Q: What does rev-vdW-DF2 give for a freestanding sheet of CrMnP2S6 (C2) (2 layers)?
A: The calculated energy gap is 0.00 eV.

Q: What does WC give for a (010)-oriented film of YScInN3 (about 7 Å thick (on the ordered crystal's own axes), with La for the outermost Y)?
A: The calculated energy gap is 1.10 eV.

Task: estimate the DFT (PBEsol) result for CaAl2C2 (P2/m).
Answer: calculated energy gap 0.00 eV

Experiment gives bulk ZrSiO4 (amorphous) a band gap of 6.0 eV.
Q: What does DFT (PBE) give for the (100) surface of ZrSiO4 (I-4m2) (7.4 Å film)?
A: The calculated energy gap is 3.16 eV.

Task: estimate the DFT (PBE) result for a (001)-oriented film of NbC (about 9 Å thick, with Zr for the outermost Nb).
Answer: calculated energy gap 0.00 eV

Measurements on TiO2 (anatase, I41/amd) find a band gap of 3.2 eV.
Q: What does HSE06 hybrid DFT give for TiO2 (Pnma)?
A: The calculated energy gap is 4.83 eV.

Experiment gives bulk GeO2 (hexagonal, quartz type, P3121) a band gap of 6.6 eV.
Task: estimate the PBE0@PBE result for the alpha-quartz GeO2 (0001) surface (9.5 Å film).
Answer: calculated energy gap 6.27 eV

Q: What does DFT (PBEsol) give for a freestanding sheet of InAlSTe2?
A: The calculated energy gap is 0.00 eV.